First-principles data

According to LDA, a freestanding sheet of monoclinic Mo2S2SeTe (#8) (2-layer slab) has an electron effective mass of 0.55 electron masses.
At the r²SCAN+rVV10 level, a neutral S vacancy (6-fold site) in Mn2Ga2S5 (P-3m1) (36-atom cell, from the pure elements) (remark: not the ground state) shows a formation energy of 3.85 eV.
According to HISS, the (100) facet of tetragonal Co2B (#140) (4.9 Å thin film) (remark: doubtful: it includes the strain energy of another functional's geometry) has a surface energy of 1.91 J/m².
At the r2SCAN level, vanadium at the copper position in 3R beta-CuCNS (#160) (25% V substitution) (remark: doubtful) shows a largest spin moment on one atom of 2.331 μB.
According to r2SCAN, a neutral Se-on-In antisite (next to 4 Se) in CuIn5S4Se4 (P-42m) (28-atom cell) has a calculated gap between filled and empty levels of 0.000 eV.
At the MACE-MPA-0 (machine-learned potential) level, a neutral zirconium-on-palladium antisite (8-fold site) in tetragonal Mg3ZrPd4 (#123) (32-atom supercell, referenced to the pure elements) shows a formation energy of 2.80 eV.
At the vdW-DF2 level, hexagonal Ti3IrPdIn3 (#174) shows a density of states within about 0.4 eV of the Fermi level of 0.804 states/eV per atom.
At the PET-OMat-S+D3(BJ) (machine-learned potential) level, BiSb3Se4Te2 (Cm) shows a lowest optical phonon at the zone centre (negative if imaginary) of 38.27 cm⁻¹.
At the PBEsol level, AgInSe2O8 (C2/m) shows an electron effective mass of 0.40 electron masses.
At the PET-OMat-S (machine-learned potential) level, Ca4LaSe5 (I4/mmm) (remark: without LO-TO splitting) shows a highest zone-center phonon of 205 cm⁻¹.
According to r2SCAN, orthorhombic TaRuCu2Pt2 (#44) (remark: doubtful: the cell and its end members may not have kept one structure) has an energy of mixing from TaRuCu4 and TaRuPt4 in the F-43m structure of -88.1 meV/atom.
At the HSE06 level, rhodium at the platinum position in hexagonal Pt2Si3 (#194) (25% Rh substitution) shows a density of states within about 0.4 eV of the Fermi level of 0.222 states/eV per atom.